Simulation summary

Ti2AsTe2 [R-3m], compare: mixture
functional: LDA against the same mixture relaxed again
energy in LDA above the mixture of its competing phases: -10 meV per atom

Bi2 Ca3 Te6 [#166], compare: mixture
functional: LDA against the same mixture relaxed again
energy in LDA above the mixture of its competing phases: 17 meV per atom

Ti2NbGe2 [P4/mbm], compare: mixture
functional: LDA against the same mixture relaxed again
energy in LDA above the mixture of its competing phases: 15 meV per atom

L12 TiCo3 [Pm-3m], compare: mixture
functional: LDA against the same mixture relaxed again
energy in LDA above the mixture of its competing phases: -127 meV per atom

Mn1 Pt6 W1 [#123], compare: mixture
functional: LDA against the same mixture relaxed again
energy in LDA above the mixture of its competing phases: 50 meV per atom

ZrPdSb [Pnma], compare: mixture
functional: LDA against the same mixture relaxed again
energy in LDA above the mixture of its competing phases: -10 meV per atom

C3 Ga1 Ti2 Zr2 [#194], compare: mixture
functional: LDA against the same mixture relaxed again
energy in LDA above the mixture of its competing phases: 46 meV per atom

Au2 Ga1 Sr1 [#62], compare: mixture
functional: LDA against the same mixture relaxed again
energy in LDA above the mixture of its competing phases: 15 meV per atom

C1 Ge7 O32 Sr16 [#1], compare: mixture
functional: LDA against the same mixture relaxed again
energy in LDA above the mixture of its competing phases: 16 meV per atom

N1 P3 V5 [#193], compare: mixture
functional: LDA against the same mixture relaxed again
energy in LDA above the mixture of its competing phases: 43 meV per atom